| Compound | System | Functional | Remark | O 1s XPS binding energy referred to the vacuum level of the surface before adsorption and calibrated to a single measured peak [eV] | O 1s BE shift from the substrate signal [eV] |
|---|---|---|---|---|---|
| amorphous SiO$_{2}$ with 4.1 OH groups/nm² | surface O atom (bonded to Si, and to Si of the adsorbate; 0.4 Å below the adsorbate-free surface's top heavy atom) beside the adsorbed product of the step O-H* + SiHCl3 → O-SiHCl2* + HCl, adsorption density 0.69 nm⁻² | HSE06 ΔSCF on r2SCAN+rVV10 geometries | its lab check passed, but had no case like this; one small patch, and a learned potential made the glass; the surface is metastable, as it has a lower form; the product may have lower forms | 538.49 | 0.32 |